Calculated properties

Q: What does HISS give for ZnScSe$_2$ in P4/mmm, no. 123 (on the lattice of MgScSe2)?
A: The density of states within about 0.2 eV of the Fermi level is 0.319 states/eV per atom and the mean Fermi velocity is 8.001 10⁵ m/s.

Q: What does r2SCAN+SOC give for Ta$_8$Hg in I4/mmm, no. 139?
A: The density of states within about 0.2 eV of the Fermi level is 0.754 states/eV per atom.

Q: What does PBEsol give for Au$_2$AgAl in Immm, no. 71?
A: The density of states within about 0.2 eV of the Fermi level is 0.281 states/eV per atom, the mean Fermi velocity is 10.50 10⁵ m/s, the shear modulus (Hill average) is 27.30 GPa, the Young's modulus (Hill average) is 76.91 GPa, the Drude plasma energy (mean over directions) is 7.677 eV and the resistivity times mean free path, ρλ (mean over directions) is 9.767 10⁻¹⁶ Ω m².

Q: What does PBEsol give for L12 Ni$_3$Fe?
A: The density of states within about 0.2 eV of the Fermi level is 0.742 states/eV per atom, the mean Fermi velocity is 2.972 10⁵ m/s, the spin polarisation near the Fermi level is -57.50 % and the largest spin moment on one atom is 2.870 μB.
Measurements on Ni3Fe (Pm-3m) find an ordered moment of 3.1 μB (single crystal, for Fe, 300 K, atomically ordered, neutron scattering).

Task: estimate the SCAN result for Mg$_2$HfZrPt$_4$ in P4/mmm, no. 123.
Answer: density of states within about 0.2 eV of the Fermi level 0.449 states/eV per atom

Task: estimate the revTPSS result for W4V2CN in P-3m1.
Answer: density of states within about 0.2 eV of the Fermi level 0.778 states/eV per atom

Q: What does r²SCAN give for Mo$_3$RhPt$_2$ in P4/mmm, no. 123 (on the lattice of Ta3RhPt2)?
A: The density of states within about 0.2 eV of the Fermi level is 0.857 states/eV per atom, the Drude plasma energy (mean over directions) is 4.966 eV, the Drude plasma energy (in the basal plane) is 5.409 eV, the resistivity times mean free path, ρλ (mean over directions) is 10.28 10⁻¹⁶ Ω m², the resistivity times mean free path, ρλ (in the basal plane) is 8.830 10⁻¹⁶ Ω m² and the resistivity times mean free path, ρλ (along c) is 15.33 10⁻¹⁶ Ω m².

Q: What does HISS+SOC give for BaAgZnAs$_2$ in I$\bar{4}$m2, no. 119 (on the lattice of BaCuZnAs2)?
A: The density of states within about 0.2 eV of the Fermi level is 0.324 states/eV per atom.

Q: What does HSE06 give for Ca$_2$Zn$_3$ in Immm, no. 71?
A: The density of states within about 0.2 eV of the Fermi level is 0.454 states/eV per atom.

Task: estimate the r²SCAN result for HfRuN in P4/nmm.
Answer: density of states within about 0.2 eV of the Fermi level 0.581 states/eV per atom, Drude plasma energy (mean over directions) 4.276 eV, Drude plasma energy (in the basal plane) 5.074 eV, Drude plasma energy (along c) 1.835 eV, resistivity times mean free path, ρλ (mean over directions) 11.78 10⁻¹⁶ Ω m² and resistivity times mean free path, ρλ (in the basal plane) 8.325 10⁻¹⁶ Ω m²

Task: estimate the HSE06 result for HfMnPtRh in F$\bar{4}$3m, no. 216.
Answer: density of states within about 0.2 eV of the Fermi level 0.427 states/eV per atom, spin polarisation near the Fermi level -3.94 % and largest spin moment on one atom 4.476 μB

Q: What does HSEsol give for Al4Sb3As in R-3m?
A: The density of states within about 0.2 eV of the Fermi level is 0.352 states/eV per atom.

Task: estimate the PBEsol result for RbIrS$_2$ in R$\bar{3}$m, no. 166.
Answer: density of states within about 0.2 eV of the Fermi level 0.344 states/eV per atom and mean Fermi velocity 2.527 10⁵ m/s

Q: What does HSE06 give for NbRuCo$_2$ in P4/mmm, no. 123?
A: The density of states within about 0.2 eV of the Fermi level is 0.545 states/eV per atom and the mean Fermi velocity is 5.085 10⁵ m/s.

Q: What does MS-B86bl give for SnSiAs$_2$ in I$\bar{4}$2d, no. 122?
A: The density of states within about 0.2 eV of the Fermi level is 0.082 states/eV per atom.

Task: estimate the HSE06 result for Mg4LaAg in P4/mmm (on the lattice of Mg4ScAg).
Answer: density of states within about 0.2 eV of the Fermi level 0.455 states/eV per atom

Q: What does PBEsol give for WVC in P$\bar{3}$m1, no. 164?
A: The density of states within about 0.2 eV of the Fermi level is 0.459 states/eV per atom, the shear modulus (Hill average) is 161.7 GPa, the Young's modulus (Hill average) is 405.9 GPa, the elastic constant C11 is 539.5 GPa, the elastic constant C12 is 129.3 GPa and the elastic constant C13 is 163.9 GPa.

Task: estimate the r2SCAN+rVV10 result for La$_2$Pt$_2$O$_3$N in Fmmm, no. 69.
Answer: density of states within about 0.2 eV of the Fermi level 0.201 states/eV per atom

Task: estimate the HSE06 result for Ag$_2$Al$_5$ in C2/m, no. 12 (on the lattice of Co2Al5).
Answer: density of states within about 0.2 eV of the Fermi level 0.256 states/eV per atom

Task: estimate the r²SCAN result for ZrNb$_2$C$_2$ in Immm, no. 71.
Answer: density of states within about 0.2 eV of the Fermi level 0.297 states/eV per atom, Drude plasma energy (mean over directions) 4.091 eV and resistivity times mean free path, ρλ (mean over directions) 17.52 10⁻¹⁶ Ω m²

Q: What does r²SCAN give for 4H-Ag in P63/mmc (+2% biaxial strain in the (0001) plane)?
A: The density of states within about 0.2 eV of the Fermi level is 0.266 states/eV per atom, the mean Fermi velocity is 14.19 10⁵ m/s and the mean in-plane stress, positive in tension is 3.194 GPa.

Task: estimate the MS0 result for LiMoOsAl in F$\bar{4}$3m, no. 216 (+2.4% biaxial strain in the (001) plane).
Answer: density of states within about 0.2 eV of the Fermi level 0.103 states/eV per atom, energy relative to the unstrained cell 13.23 meV/atom and mean in-plane stress, positive in tension 6.426 GPa

Task: estimate the HISS result for Zr2NbVN4 in P3m1 (remark: doubtful: the average over energy may be far from the value at the Fermi level itself, and can even change the other way).
Answer: density of states within about 0.2 eV of the Fermi level 0.188 states/eV per atom

Q: What does OFR2 give for ZrCoZn in Cmcm, no. 63 (+1.6% uniaxial strain along [001])?
A: The density of states within about 0.2 eV of the Fermi level is 0.579 states/eV per atom, the energy relative to the unstrained cell is 1.852 meV/atom and the uniaxial stress, positive in tension is 2.482 GPa.

Q: What does r2SCAN+D3(BJ) give for MoVS2Se2 in P3m1 (at 3 GPa)?
A: The density of states within about 0.2 eV of the Fermi level is 0.159 states/eV per atom, the spin polarisation near the Fermi level is -62.14 % and the largest spin moment on one atom is 0.936 μB.

Task: estimate the LDA result for MgSc2O in R3m.
Answer: density of states within about 0.2 eV of the Fermi level 0.723 states/eV per atom and mean Fermi velocity 2.676 10⁵ m/s

Q: What does r²SCAN give for BaAl$_2$PtSi in I4mm, no. 107 (on the lattice of BaMg2PtSi)?
A: The density of states within about 0.2 eV of the Fermi level is 0.440 states/eV per atom, the Drude plasma energy (mean over directions) is 4.487 eV, the Drude plasma energy (in the basal plane) is 4.823 eV, the Drude plasma energy (along c) is 3.727 eV, the resistivity times mean free path, ρλ (mean over directions) is 15.89 10⁻¹⁶ Ω m² and the resistivity times mean free path, ρλ (in the basal plane) is 13.67 10⁻¹⁶ Ω m².

Q: What does PBEsol give for Zn$_3$Al in C2/m, no. 12 (+2% biaxial strain in the (010) plane)?
A: The density of states within about 0.2 eV of the Fermi level is 0.299 states/eV per atom.

Task: estimate the rSCAN result for YMnSi in P4/nmm, no. 129.
Answer: density of states within about 0.2 eV of the Fermi level 0.484 states/eV per atom, spin polarisation near the Fermi level -65.29 % and largest spin moment on one atom 2.555 μB

Q: What does AM05 give for Co$_5$IrNi$_3$ in P31m, no. 157?
A: The density of states within about 0.2 eV of the Fermi level is 1.237 states/eV per atom, the spin polarisation near the Fermi level is -36.39 % and the largest spin moment on one atom is 1.675 μB.

Q: What does revTPSS give for Cu$_2$VTeS$_3$ in Cm, no. 8 (+1.5% biaxial strain in the (001) plane)?
A: The density of states within about 0.2 eV of the Fermi level is 0.543 states/eV per atom.

Q: What does r²SCAN give for VRhGa in I4mm, no. 107?
A: The density of states within about 0.2 eV of the Fermi level is 0.754 states/eV per atom, the mean Fermi velocity is 2.932 10⁵ m/s, the Drude plasma energy (mean over directions) is 3.959 eV, the Drude plasma energy (in the basal plane) is 3.416 eV, the Drude plasma energy (along c) is 4.867 eV and the resistivity times mean free path, ρλ (mean over directions) is 11.04 10⁻¹⁶ Ω m².